Simulation summary

compound	space group	functional	result	lab value
RbGaSn2S6 (rubidium gallium tin sulfide)	P1, #1	r2SCAN+rVV10	relative mass taken up as O2 in the first step 9.6 %	-
pyrophyllite dehydroxylate (Al2Si4O11)	-	PBE	formation enthalpy -2.82 eV per atom	-
Cs3Ca2Cl7 (cesium calcium chloride)	I4/mmm, #139	HSE06	calculated smallest direct gap 6.67 eV	-
Cs2SiF6 (cesium hexafluorosilicate)	Fm-3m, #225	r2SCAN	ρ_calc 3.86 g cm⁻³; energy relative to competing phases -87 meV/atom; crystal binding energy relative to isolated atoms 4.66 eV per atom	-
BaSnF4 (barium tetrafluorostannate)	P21/c, #14	r2SCAN	formation enthalpy -3.29 eV per atom	-
ZrI2Cl2	Cmmm	PBE	cell volume per atom 42.3 Å3/atom	-
MoBr3 (molybdenum tribromide)	R-3, #148	r2SCAN	ρ_calc 4.67 g cm⁻³; crystal binding energy relative to isolated atoms 3.20 eV per atom	MoBr3 (hexagonal, P63/mcm): density 4.89 g/cm³ (298 K)
YCu4Hg	F-43m	r2SCAN	net spin moment 0.00 Bohr magnetons per atom	-
Ge2SbTe2	R3m, #160	vdW-DF3-opt2	ρ_calc 6.17 g cm⁻³	-
Ga4AlAs5	I-4	r2SCAN	cell volume per atom 22.8 Å3/atom	-
Li6NH3	C2/c, #15	PBE	calculated smallest direct gap 1.81 eV	-
HfNiBe intermetallic	Cmcm, #63	r2SCAN	cell volume per atom 12.9 Å3/atom	-
Rb2Ag2SiS4	Fddd, #70	r2SCAN+rVV10	cell volume per atom 25.5 Å3/atom	-
MgNbF6 (magnesium niobium fluoride)	P-1, #2	r2SCAN	calculated smallest direct gap 0.85 eV	-
Be2MnO3 (beryllium manganese oxide)	Cmc21, #36	r2SCAN+U	cell volume per atom 8.5 Å3/atom	-
WFe4NiAl4 intermetallic	P4/nmm, #129	r2SCAN	cell volume per atom 11.8 Å3/atom	-
Li2SrPb intermetallic	Fm-3m, #225	r2SCAN+rVV10	bulk modulus K 31 GPa	-
TlAg2EuTe4	P4mm	r2SCAN+rVV10	bulk modulus K 39 GPa	-
CoZrCl5F	P1	r2SCAN+U	formation enthalpy -1.96 eV per atom	-
Ho2Lu4O9 (holmium lutetium oxide)	Cm, #8	r2SCAN	formation enthalpy -3.83 eV per atom	-
NaLuHgF6 (sodium lutetium mercury fluoride)	P-1, #2	PBE0	formation enthalpy -3.04 eV per atom	-
CNSeI	Pnma, #62	r2SCAN+D4	ρ_calc 3.56 g cm⁻³; energy relative to competing phases 483 meV/atom	-
aragonite-type europium(II) carbonate	-	r2SCANh	E_g (r2SCANh) 1.63 eV; E_g,dir − E_g (r2SCANh) 0.00 eV	-
Cs8Co2Se6I3	Cm, #8	r2SCAN+rVV10	maximum on-site magnetic moment 2.30 μ_B; magnetic polarization J 0.00 T; E(lowest non-FM order) − E(FM) -173 meV per magnetic atom	-
Tl2Cd3(CN2)4	C2/m, #12	r2SCAN	net spin moment 0.00 Bohr magnetons per atom	-
LiC6Br	P-6m2	HSE06	calculated smallest direct gap 0.12 eV	-
ScFe4Si2 (scandium iron silicide)	Pnnm, #58	r2SCAN	maximum on-site magnetic moment 2.43 μ_B; magnetic polarization J 0.00 T; abs((N_↑ − N_↓)/(N_↑ + N_↓)) at E_F 0.0 %; E(lowest non-FM order) − E(FM) -7 meV per magnetic atom	-
Sm3Ru intermetallic	Pnma, #62	PBE	bulk modulus K 53 GPa	-
Rb2NaInP2 (rubidium sodium indium phosphide)	Ibam, #72	r2SCAN	calculated E_gap 1.47 eV	-
Zr2NiAs (zirconium nickel arsenide)	Pmmn, #59	r2SCAN	formation enthalpy -0.93 eV per atom	-
La2MgZn	Fm-3m	r2SCAN	net spin moment 0.00 Bohr magnetons per atom	-
Rb2CaTiF6 (rubidium calcium titanium fluoride)	Fm-3m, #225	HSE06	calculated smallest direct gap 2.14 eV	-